r2SCAN meta-GGA predicts that HfNb2Mo5 [I4/mmm] has an electronic density of states near the Fermi level (within about 0.2 eV) of 0.687 states/eV per atom.
SCAN+rVV10 predicts that Sc3CoAl3Ge2 [P-62m] (+1% biaxial strain in the (10-10) plane) has an electronic density of states near the Fermi level (within about 0.2 eV) of 0.288 states/eV per atom, an E(ε) − E(0) of 2.050 meV atom⁻¹ and an average in-plane stress (σxx + σyy)/2 (tensile > 0) of 2.339 GPa.
HSE06 hybrid DFT predicts that LiB [P6₃/mmc] has an electronic density of states near the Fermi level (within about 0.2 eV) of 0.127 states/eV per atom.
LDA (VWN) predicts that HfRhPtAl [I-4m2] has an electronic density of states near the Fermi level (within about 0.2 eV) of 0.209 states/eV per atom and an avg. Fermi velocity vF of 3.760 10⁵ m/s.
HSE06 hybrid DFT predicts that Mo₂Ge [P3̄m1] has an electronic density of states near the Fermi level (within about 0.2 eV) of 0.613 states/eV per atom and an avg. Fermi velocity vF of 6.201 10⁵ m/s.
DFT (PBEsol) predicts that Hf₂CoN [Cmcm] (-2.4% [010] uniaxial strain) has an electronic density of states near the Fermi level (within about 0.2 eV) of 0.695 states/eV per atom, an E(ε) − E(0) of 6.572 meV atom⁻¹ and a uniaxial stress (tension positive) of -6.338 GPa.
HSE06 hybrid DFT gives Mg₂CoZn₂Cu [C2/m] an electronic density of states near the Fermi level (within about 0.2 eV) of 0.333 states/eV per atom.
SOGGA gives NiCoS2 [P-4m2] (remark: not the ground state) an electronic density of states near the Fermi level (within about 0.2 eV) of 1.123 states/eV per atom, an avg. Fermi velocity vF of 2.647 10⁵ m/s, a spin polarization near EF of 1.17 % and a largest single-site spin moment (m_max) of 0.830 μ_B.
r2SCAN meta-GGA predicts that ScCuSn [P6₃mc] (lattice fixed to that of ScPtSn) has an electronic density of states near the Fermi level (within about 0.2 eV) of 0.177 states/eV per atom, an isotropically averaged Drude plasma energy of 1.952 eV, an intraband plasma frequency ωp (E ∥ ab) of 2.176 eV, a ħω_p,c of 1.400 eV, a mean ρ0 × λ over crystal directions of 61.87 10⁻¹⁶ Ω m² and an ab-plane ρ × λ of 51.15 10⁻¹⁶ Ω m².
r2SCAN+SOC gives TaGe₂ [P4/nmm] an electronic density of states near the Fermi level (within about 0.2 eV) of 0.358 states/eV per atom.
DFT (PBEsol) predicts that LaRuRhP₂ [I4̄m2] has an electronic density of states near the Fermi level (within about 0.2 eV) of 0.442 states/eV per atom, a polycrystalline shear modulus in the Voigt-Reuss-Hill approximation of 61.59 GPa, a polycrystalline Young's modulus (Hill) of 158.9 GPa, an elastic stiffness constant C11 of 283.8 GPa, an elastic stiffness constant C12 of 124.5 GPa and an elastic stiffness constant C13 of 81.55 GPa.
WC predicts that YAg₂Ga₂ [I4/mmm] has an electronic density of states near the Fermi level (within about 0.2 eV) of 0.535 states/eV per atom.